First-principles data

Ir3Si (space group I4/mcm)
functional: r2SCAN meta-GGA
flat-surface absorptance averaged over the solar spectrum: 43 %
plasmonic FOM (−Re ε/Im ε) at 633 nm: 0.00
spectral reflectance at 633 nm: 58 %
luminous transmittance in daylight (10 nm film): 13 %
ΔR between polarizations at 633 nm: 3 points
imaginary part of the interband dielectric function averaged over 800–2500 nm: 37.9

Mg4Pt5ZnGe5 (space group I-4m2)
functional: r2SCAN meta-GGA
flat-surface absorptance averaged over the solar spectrum: 25 %
plasmonic FOM (−Re ε/Im ε) at 633 nm: 2.52
spectral reflectance at 633 nm: 83 %
luminous transmittance in daylight (10 nm film): 57 %
ΔR between polarizations at 633 nm: 1 points
ratio of the second-largest to the largest principal plasma energy: 1

Ta2Se (space group P4/nmm)
functional: r²SCAN+rVV10
flat-surface absorptance averaged over the solar spectrum: 45 %
plasmonic FOM (−Re ε/Im ε) at 633 nm: 0.14
spectral reflectance at 633 nm: 54 %
luminous transmittance in daylight (10 nm film): 32 %
ΔR between polarizations at 633 nm: 10 points
ratio of the second-largest to the largest principal plasma energy: 1

Pt8Si (space group Cmmm)
functional: r2SCAN meta-GGA
flat-surface absorptance averaged over the solar spectrum: 28 %
plasmonic FOM (−Re ε/Im ε) at 633 nm: 0.77
spectral reflectance at 633 nm: 71 %
luminous transmittance in daylight (10 nm film): 22 %
ΔR between polarizations at 633 nm: 4 points
imaginary part of the interband dielectric function averaged over 800–2500 nm: 50.5

ZrSiTe (space group P4/nmm)
functional: r²SCAN+rVV10
flat-surface absorptance averaged over the solar spectrum: 56 %
plasmonic FOM (−Re ε/Im ε) at 633 nm: 0.00
spectral reflectance at 633 nm: 38 %
luminous transmittance in daylight (10 nm film): 34 %
ΔR between polarizations at 633 nm: 0 points
ratio of the second-largest to the largest principal plasma energy: 1

Li2SnBi (space group P4/mmm)
functional: r²SCAN+rVV10
flat-surface absorptance averaged over the solar spectrum: 15 %
plasmonic FOM (−Re ε/Im ε) at 633 nm: 5.35
luminous transmittance in daylight (10 nm film): 49 %

LiZn2 (space group I41/amd)
functional: r2SCAN meta-GGA
flat-surface absorptance averaged over the solar spectrum: 26 %
plasmonic FOM (−Re ε/Im ε) at 300 nm: 1.98
spectral reflectance at 300 nm: 76 %
luminous transmittance in daylight (10 nm film): 15 %

HfRe2 (space group Fd-3m)
functional: r2SCAN meta-GGA
flat-surface absorptance averaged over the solar spectrum: 38 %
plasmonic FOM (−Re ε/Im ε) at 450 nm: 0.19
spectral reflectance at 450 nm: 61 %
ΔR between polarizations at 450 nm: 0 points